Computed values

reduced-density amorphous InGaZnO₄ (ρ = 4.75 g cm⁻³), O atom (of a hydroxyl; neighbours Zn at 1.91 Å (which has 3 O), Ga at 1.95 Å (4 O); H at 0.972 Å; 0.97 Å from the defect) at interstitial H (charge +1; as a hydroxyl; nearest metals Zn at 2.4 Å, Ga at 2.5 Å, Zn at 2.7 Å, Zn at 3.3 Å and Zn at 3.3 Å)
functional: r²SCAN with a full core hole
remark: such values missed their lab check; a learned potential made the glass; includes a lasting rearrangement of the glass
shift of the onset of the O K-edge absorption (relative to the same atom without the defect): 1.75 eV
shift of the centroid of the O K-edge absorption (relative to the same atom without the defect): 0.83 eV

rutile TiO2 in P42/mnm, Al on Ti's site next to F on O's site, charge +1, spin 1/2, about C1 symmetry, nucleus: Al with 5 O at 1.85 to 1.94 Å and 1 F at 1.92 Å, part of the defect, 1.94 Å from the atom with the most spin
functional: HSE
remark: the isotropic part lacks core polarization
isotropic ²⁷Al hyperfine coupling a: -19.8 MHz
axial ²⁷Al hyperfine coupling b (A∥ = a + 2b): 1.10 MHz

vacuum-separated ZrO₂ (101) slab containing 6 cation planes and constructed from the tetragonal structure (space group P42/nmc), indexed on a 3.6 × 3.6 × 5.2 Å cell, bare, doped with 1 N for O and 1 F for O per 45 Å² cell, dopants in the outermost cation layer
functional: r²SCAN+rVV10
remark: not checked against measurements; the k-mesh can miss a band edge
ionisation energy (face near the dopants): 6.85 eV
ionisation energy (far face): 7.09 eV
electron affinity (face near the dopants): 2.69 eV
electron affinity (far face): 2.93 eV
calculated band gap (counting any surface states): 4.16 eV

the reaction N2H4* + Br* → NH2NH* + HBr* on Hf/N-terminated HfN(100)
functional: rev-vdW-DF2
remark: this method missed its lab check; freeing the products takes more than this barrier; the path's real top is probably higher; probably too high; only an estimate, as no saddle converged; a reactant or product has no intact minimum
activation barrier from the separately adsorbed reactants: 1.68 eV

amorphous In-Ga-Zn oxide (In:Ga:Zn = 1:1:4), Zn atom (neighbours O at 1.89, 2.01 and 2.46 Å; nearest metal Zn at 2.87 Å; 1.51 Å from the defect) with the most spin in its sphere at an O vacancy with one H 2.2 Å away (charge 0; as H on metal; the missing O was bonded to 4 Zn; the metals nearest to the vacant site are Zn at 1.5 Å, Zn at 2.3 Å, Zn at 2.9 Å, Zn at 3.1 Å and Zn at 3.2 Å)
functional: r²SCAN
remark: a learned potential made the glass; it may ionize in a larger cell; this form is never the stable one in HSE06
net s spin on the atom (in its PAW sphere): 0.121 electrons
net p spin on the atom (in its PAW sphere): 0.060 electrons
net d spin on the atom (in its PAW sphere): -0.003 electrons

shorted thin-film capacitor of wurtzite-structured Al₀.₇₅Y₀.₂₅N(0001) with N-terminated HfN(111) as top and bottom electrodes, 8 cation planes thick, ordered alloy with zigzag chains of the rarer cation, rock-salt HfN strained to fit the film, abrupt single-domain model, planes counted from the interface that the polarization points away from
functional: r²SCAN+rVV10
remark: not checked against measurements; an electrode reconstructed
mean cation Bader charge in cation plane 1: 2.30 e
mean cation Bader charge in cation plane 2: 2.28 e
mean cation Bader charge in cation plane 3: 2.28 e
mean cation Bader charge in cation plane 4: 2.28 e
mean cation Bader charge in cation plane 5: 2.28 e
mean cation Bader charge in cation plane 6: 2.28 e

reaction Co(EtCp)2(g) + 14 H2O2(g) → Co(s) + 14 CO2(g) + 23 H2(g)
functional: r²SCAN+rVV10//rev-vdW-DF2
remark: this method missed its lab check, putting depositions too far uphill
electronic reaction energy: -34.59 eV
reaction free energy with each gas at 1 bar (200 °C): -51.17 eV
reaction free energy with each gas at 1 bar (300 °C): -53.72 eV
reaction free energy with each gas at 1 bar (400 °C): -56.30 eV

N substituting for O near the a-Al₂O₃/a-InGa₃Zn₂O₈ interface, 0.7 Å into the amorphous Al2O3 from interface 1, at a site bonded to 3 Al, Fermi level at the VBM of amorphous InGa3Zn2O8, against N2 molecules and O2 molecules
functional: HISS
remark: one site in one model; includes a wider rearrangement of the stack; not converged with the cell's size; not checked against measurements
formation energy (charge +1): 2.82 eV

indium zinc oxide (amorphous, 1 In per 1 Zn), O atom (neighbours Zn at 1.84 Å (which has 4 O), Zn at 1.86 Å (4 O), In at 2.05 Å (5 O); 3.91 Å from the defect) at interstitial H (charge -1; as H on metal; nearest metals Zn at 1.6 Å, In at 2.0 Å, Zn at 2.4 Å, Zn at 2.7 Å and Zn at 3.1 Å)
functional: LAK ΔSCF on r²SCAN geometries
remark: not checked against measurements; a learned potential made the glass; usually not the lowest form at this charge; includes a lasting rearrangement of the glass; without the cell's charged background, about 0.2 eV higher per unit of positive charge
core-level O 1s binding-energy shift (relative to its element's mean in the defect-free film): -0.42 eV

hydroxylated α-cristobalite SiO₂(101) (single silanols, 4.9 OH/nm²), band of the O-H stretch of OH bonded to Si (the lower in wavenumber of 2 such; one mode per cell) at the reacting site after the step Y-O-H* + HfCl4 → Y-O-HfCl3* + HCl (earlier: YCp3 binds at O-H and loses Cp as CpH, then H2O replaces the grafted group's Cp with OH, releasing CpH (twice)), 1.6 nm² cell
functional: GGA-PBEsol
remark: such values missed their lab check in r2SCAN+rVV10; another conformer than in r2SCAN+rVV10; one OH had gained or lost an atom beforehand, which the equation doesn't show; the product may have lower forms
harmonic wavenumber: 3631 cm-1

F-capped Si(111) with F bonded 1:1 to the top-layer Si atoms, N atom (bonded to 2 C, and to Si of the surface) of intact adsorbed pyridine, coverage 0.87 per nm²
functional: PBEsol ΔSCF on r²SCAN+rVV10 geometries
remark: an idealized termination
core-level N 1s binding energy (from the vacuum level of the adsorbate-free surface, calibrated to one measured line): 406.99 eV

ordered Hf₀.₅Zr₀.₅O₂ in Pc, F_O-Y_Hf associate, polar orthorhombic phase, Hf and Zr in alternate (001) planes, charge -1, spin 1/2, on the O site with 1 Hf and 2 Zr at a mean 2.11 Å, about C1 symmetry, nucleus: Hf with 7 O at 2.06 to 2.23 Å, 3.39 Å from the atom with the most spin
functional: r²SCAN on HSE06 geometries
remark: hardly checked against measurements for such a metal; this charge is never the stable one; the isotropic part lacks core polarization
isotropic ¹⁷⁷Hf hyperfine coupling a: 24.4 MHz
axial ¹⁷⁷Hf hyperfine coupling b (A∥ = a + 2b): -0.83 MHz

an extra Ga atom in amorphous ZrO2, Fermi level at mid-gap
functional: r²SCAN
remark: not checked against measurements; a learned potential made the glass
most stable charge state: 3 e

amorphous In-Ga oxide (In:Ga = 3:1), In atom (bonded to 5 O; to 6 O without the defect; 2.76 Å from the defect) at interstitial H (charge +1; as a hydroxyl; nearest metals In at 2.7 Å, In at 2.7 Å, In at 2.8 Å, In at 2.9 Å and In at 3.0 Å)
functional: LAK on r²SCAN geometries
remark: such values missed their lab check, which had only other elements; a learned potential made the glass; includes a lasting rearrangement of the glass; the sign means little, as η is near 1
quadrupole coupling C_Q of ¹¹⁵In: 227 MHz

free-standing β-Ga₂O₃ (010) slab (C2/m phase) with 10 cation layers, indexed on a 12.2 × 3.0 × 5.8 Å cell, with 2 × (3 O replaced by 2 N) on each face per 69 Å² cell
functional: r²SCAN+rVV10
remark: not checked against measurements; it may have no barrier to the lower form; only metastable
change from the bulk in the spacing between cation layers 7 and 8 (counted from the face with the higher vacuum level): -4.4 %
change from the bulk in the spacing between cation layers 8 and 9 (counted from the face with the higher vacuum level): 6.1 %
change from the bulk in the spacing between cation layers 9 and 10 (counted from the face with the higher vacuum level): -25.6 %

SiMe4 adsorbed on amorphous Al2O3 with 7.2 F per nm², coverage 0.90 per nm², intact
functional: ωB97M-V//r²SCAN+rVV10
remark: not checked against measurements; one small patch, and a learned potential made the glass; the surface is metastable, as it has a lower form
adsorption energy (negative if bound): -0.62 eV

HfAl₂O₅ glass, one Ar atom, at one cell's lowest site, centred 2.03 Å from the nearest atom of the undisturbed glass, closest contact Ar to O 2.67 Å
functional: rev-vdW-DF2 on r²SCAN+rVV10 geometries
remark: not checked against measurements; a learned potential made the glass; bonds of the glass change
solution energy (from the free gas, negative if bound): 1.65 eV

product complex formed when Co(CH₂CHCH₂)(CO)₃ is protonolyzed by HN(CH₃)₂ in the gas phase to Co(N(CH₃)₂)(CO)₃ and CH₃CHCH₂, singlet
functional: ωB97X-D3(BJ) (ωB97X-V for some structures)
entropy at 298 K and 1 bar relative to the separated reactants: -173.0 J/(mol K)

amorphous indium gallium zinc oxide with an atomic ratio of In:Ga:Zn = 1:1:2, O atom (bonded to 1 Ga and 3 Zn; 2.98 Å from the defect) at an O vacancy (charge 0; the missing O was bonded to 1 Ga and 3 Zn; nearest metals Ga at 1.4 Å, Zn at 1.7 Å, Zn at 1.7 Å, Zn at 2.3 Å and Zn at 3.3 Å)
functional: r²SCAN
remark: such values missed their lab check; a learned potential made the glass
quadrupole coupling C_Q of ¹⁷O: -2.44 MHz
field-gradient asymmetry η: 0.54

interstitial H near the interface of SiO2 on Si(001), 2.7 Å into the amorphous SiO2 from interface 1, bonded to 1 O at charge +1, bonded to 1 Si at charge -1
functional: r²SCAN
remark: one site in one model; shallow levels aren't counted; its depth differs with its charge
stable charge with the Fermi level at the VBM of Si: 1 e
stable charge with the Fermi level at the CBM of Si: -1 e

β-Si₃N₄(0001) surface with 6.0 NH₂/nm² and 6.0 NH/nm², reaction N-H* + SiH2(NMe2)2 → N-SiH2(NMe2)* + HNMe2 (first ligand exchange), 1.50 nm² cell
functional: r²SCAN+rVV10
highest occupied level of the slab (after the step, with any gaseous product gone, relative to vacuum): -4.49 eV
lowest unoccupied level of the slab (after the step, with any gaseous product gone, relative to vacuum): -0.68 eV
change in the cell's outward dipole (after the step, with any gaseous product gone, from the surface before the step): -0.20 e Å

h-BN, N_B-Si_B associate, at the measured lattice, charge +1
functional: r²SCAN
Bader charge of N (one atom 0.8 Å from the defect's centre): -1.54 e
Bader charge of N (one atom 1.4 Å from the defect's centre): 0.02 e
Bader charge of N (one atom 1.9 Å from the defect's centre): -1.48 e
Bader charge of N (one atom 2.0 Å from the defect's centre): -2.26 e
Bader charge of B (mean over 2 atoms 2.2 Å from the defect's centre): 2.21 e
Bader charge of N (one atom 2.6 Å from the defect's centre): -1.46 e

amorphous In-Ga-Zn oxide (In:Ga:Zn = 5:1:6), O atom (bonded to 2 In and 1 Zn; to 2 In and 2 Zn without the defect; 2.23 Å from the defect) at an O vacancy holding two H (charge +2; as one H on metal and a hydroxyl; the missing O was bonded to 1 In and 2 Zn; nearest metals Zn at 1.9 Å, Zn at 2.0 Å, In at 2.2 Å, Zn at 2.7 Å and Zn at 3.1 Å)
functional: LAK on r²SCAN geometries
remark: such values missed their lab check; a learned potential made the glass; the sign means little, as η is near 1
quadrupole coupling C_Q of ¹⁷O: -3.96 MHz

Ru₂Al₃ in I4/mmm, Zn diffusion via vacancies, on Al's site, paired with a vacancy of Al, rich limits set by the pure elements or spontaneous vacancies, ignoring other compounds
functional: RPBE on r²SCAN geometries
remark: the same calculation in r2SCAN missed its lab check; an upper bound; diffusion in real samples may be far faster
activation energy of diffusion with equilibrium vacancies (Ru-rich): 2.56 eV
activation energy of diffusion with equilibrium vacancies (Al-rich): 3.68 eV